First-principles data

Compound, Space group, Case, Theory, Remark, Isotropic ⁵⁷Fe hyperfine coupling a [MHz], Axial ⁵⁷Fe hyperfine coupling b (A∥ = a + 2b) [MHz]
alpha-gallium nitride, -, "iron-on-gallium substitution paired with a missing nitrogen atom, charge +3, spin 5/2, about C3v symmetry, nucleus: Fe with 4 N at 1.90 to 2.33 Å and 3 Ga at 2.71 Å, part of the defect and with the most spin", r2SCAN on HSE06 geometries, "transition-metal guests' couplings missed their lab check; the orbital term is left out, and may be large", 0.71, -0.43
monoclinic hafnium oxide, -, "iron in an interstitial position, charge -1, spin 1/2, about C1 symmetry, nucleus: Fe with 4 O at 1.95 to 2.20 Å and 5 Hf at 2.55 to 2.74 Å, part of the defect and with the most spin", PBEsol on HSE06 geometries, "transition-metal guests' couplings missed their lab check; the orbital term is left out, and may be large", 1.03, -13.5
HfZrO4, Pc, "Fe on Hf's site, polar orthorhombic phase, Hf and Zr in alternate (001) planes, charge +2, spin 2, about C1 symmetry, nucleus: Fe with 6 O at 1.79 to 1.94 Å, part of the defect and with the most spin", PBEsol on HSE06 geometries, "transition-metal guests' couplings missed their lab check; a lower, rearranged state exists; the ground state is unsure; the orbital term is left out, and may be large", -10.7, -0.48
Si2N2O, Cmc21, "Fe on Si's site, charge +1, spin 3/2, about C1 symmetry, nucleus: Fe with 1 O at 1.74 Å and 3 N at 1.79 to 1.80 Å, part of the defect and with the most spin", PBEsol on HSE06 geometries, "transition-metal guests' couplings missed their lab check; the ground state is unsure; the orbital term is left out, and may be large", -11.3, -3.01
α-Al2O3, R-3c, "interstitial Fe, charge -1, spin 1/2, about C1 symmetry, nucleus: Fe with 3 O at 1.86 to 2.08 Å and 3 Al at 2.14 to 2.26 Å, part of the defect and with the most spin", HSE06, "transition-metal guests' couplings missed their lab check; this charge is never the stable one; the orbital term is left out, and may be large", -42.8, -15.8
diamond cubic silicon, Fd-3m, "substitutional boron atom paired with iron in an interstitial position, charge 0, spin 3/2, about C3v symmetry, nucleus: Fe with 1 B at 2.26 Å and 9 Si at 2.40 to 2.81 Å, part of the defect and with the most spin", HSE06, "transition-metal guests' couplings missed their lab check; the orbital term is left out, and may be large", -14.9, 2.65
β-silicon nitride, -, "iron in an interstitial position, charge 0, spin 1, about S6 symmetry, nucleus: Fe with 6 N at 2.47 to 2.48 Å and 6 Si at 2.77 Å, part of the defect and with the most spin", DD-PBE0 on HSE06 geometries, "transition-metal guests' couplings missed their lab check; the orbital term is left out, and may be large", -83.5, -1.26
anatase titanium dioxide, -, "iron-on-titanium substitution, charge -1, spin 5/2, about D2d symmetry, nucleus: Fe with 6 O at 1.98 to 2.04 Å, part of the defect and with the most spin", PBEsol on HSE06 geometries, "transition-metal guests' couplings missed their lab check; the orbital term is left out, and may be large", -16.4, 0.09
c-indium oxide, -, "iron-on-indium substitution, charge +1, spin 2, on the In site with 6 O at a mean 2.19 Å, about C2 symmetry, nucleus: Fe with 6 O at 1.87 to 2.15 Å, part of the defect and with the most spin", PBEsol on HSE06 geometries, "transition-metal guests' couplings missed their lab check; the orbital term is left out, and may be large", -11.8, 3.22
4H-silicon carbide, -, "iron in an interstitial position, 4H polytype, charge +1, spin 3/2, about C3v symmetry, nucleus: Fe with 6 C at 2.08 to 2.37 Å and 6 Si at 2.15 to 2.48 Å, part of the defect and with the most spin", PBEsol on HSE06 geometries, "transition-metal guests' couplings missed their lab check; the orbital term is left out, and may be large", -12.5, 3.33
wurtzite zinc oxide, -, "iron-on-zinc substitution, charge +1, spin 5/2, about C3v symmetry, nucleus: Fe with 4 O at 1.89 to 1.90 Å, part of the defect and with the most spin", DD-PBE0 on HSE06 geometries, "transition-metal guests' couplings missed their lab check; the orbital term is left out, and may be large", -18.8, 0.02
monoclinic zirconia, -, "iron-on-zirconium substitution, charge +2, spin 3, about C1 symmetry, nucleus: Fe with 6 O at 1.80 to 2.21 Å, part of the defect and with the most spin", HSE06, "transition-metal guests' couplings missed their lab check; the orbital term is left out, and may be large", -8.62, 2.24
cassiterite (tin dioxide), -, "iron-on-tin substitution, charge -1, spin 5/2, about D2h symmetry, nucleus: Fe with 6 O at 2.04 to 2.05 Å, part of the defect and with the most spin", DD-PBE0 on HSE06 geometries, "transition-metal guests' couplings missed their lab check; the orbital term is left out, and may be large", -21.0, -0.05
β-gallium oxide, C2/m, "iron-on-gallium substitution paired with hydrogen in an interstitial position, charge +1, spin 5/2, on the Ga site with 6 O at a mean 2.00 Å, about Cs symmetry, nucleus: Fe with 6 O at 1.92 to 2.16 Å, part of the defect and with the most spin", r2SCAN on HSE06 geometries, "transition-metal guests' couplings missed their lab check; the orbital term is left out, and may be large", -15.8, -0.17
InGaZnO4 (IGZO), P2/m, "iron-on-gallium substitution, Ga and Zn ordered in rows, charge 0, spin 5/2, about Cs symmetry, nucleus: Fe with 5 O at 1.89 to 2.17 Å, part of the defect and with the most spin", PBEsol on HSE06 geometries, "transition-metal guests' couplings missed their lab check; the orbital term is left out, and may be large", -15.2, 0.11